First-principles data

| compound | space group | case | functional | remark | E_form [eV/atom] | measured |
|---|---|---|---|---|---|---|
| La2Rh3Hg intermetallic | R-3m, No. 166 | - | PET-MAD-S 1.6 (machine-learned potential) | - | -0.64 | - |
| VGeO4 | I41md, No. 109 | - | WC | doubtful: it includes the strain energy of another functional's geometry | -2.02 | - |
| paratellurite (tellurium(IV) oxide) | - | - | DFT-LDA | doubtful: it includes the strain energy of another functional's geometry | -1.37 | formation enthalpy -77.3 kcal/mol (298 K) |
| Y2Rh3Si | P63/mmc | - | r²SCAN+SOC | doubtful: it includes the strain energy of another functional's geometry | -0.98 | - |
| Hf2PtSe4Te2 | Cm, No. 8 | sheet, 1L nanosheet | rVV10 | - | -0.67 | - |
| MgSnGeO3 | Cm | - | r2SCAN meta-GGA | - | -1.70 | - |
| TiHfZr7 | P-6m2 | - | r2SCAN meta-GGA | - | 0.01 | - |
| CaCuAs | P-6m2 | - | r²SCAN+rVV10 | doubtful: it includes the strain energy of another functional's geometry | -0.90 | - |
| Pd25Ge9 (palladium germanide) | P-3, No. 147 | - | r²SCAN+D3(BJ) | - | -0.47 | - |
| WMo2O8 (tungsten molybdenum oxide) | P-3m1, No. 164 | - | MS1 | doubtful: it includes the strain energy of another functional's geometry | -1.95 | - |
| HfZr3N2 (hafnium zirconium nitride) | Amm2, No. 38 | - | DFT-LDA | doubtful: it includes the strain energy of another functional's geometry | -1.67 | - |
| Ba2CuPd5O8 (barium copper palladium oxide) | P-4m2, No. 115 | - | MACE-MPA-0 (machine-learned potential) | - | -1.10 | - |
| Ba2Ag2Al2Ga3Sn | C2, No. 5 | - | BEEF-vdW | doubtful: it includes the strain energy of another functional's geometry | -0.33 | - |
| HfNbV2C4 (hafnium niobium vanadium carbide) | R3m, No. 160 | - | DFT (PBEsol) | - | -0.61 | - |
| SiGeS4 | P21 | - | PET-MAD-S 1.6+D3(BJ) (machine-learned potential) | - | -0.66 | - |
| Ba2MgZn3Si4 (barium magnesium zinc silicide) | P-4m2, No. 115 | - | r2SCAN meta-GGA | - | -0.31 | - |
| SrYSb (strontium yttrium antimonide) | I4/mmm, No. 139 | - | revTPSS | doubtful: it includes the strain energy of another functional's geometry | -0.91 | - |
| CrFe2Ni5 intermetallic | I4/mmm, No. 139 | - | r2SCAN meta-GGA | doubtful: it relaxed to a cell whose proportions differ from the given one's by over 8% | 0.03 | - |
| Ta2RuPdSn2 intermetallic | I-42d, No. 122 | - | r2SCAN meta-GGA | - | -0.30 | - |
| Bi2OS2 | C2/m, No. 12 | - | SevenNet-l3i5+D3(BJ) (machine-learned potential) | - | -0.72 | - |
| Hf6MnVN2 (hafnium manganese vanadium nitride) | Amm2, No. 38 | - | r²SCAN+rVV10 | - | -0.84 | - |
| MgYNi2Si2 (magnesium yttrium nickel silicide) | P-3m1, No. 164 | - | vdW-DF-cx | doubtful: it includes the strain energy of another functional's geometry | -0.66 | - |
| Cd5Pb3S2Se2Te4 | Fmmm | - | PET-OMAD-S (machine-learned potential) | - | -0.31 | - |
| HfZr2Ti4N7 (hafnium zirconium titanium nitride) | R3m, No. 160 | - | rev-vdW-DF2 | doubtful: it includes the strain energy of another functional's geometry | -1.92 | - |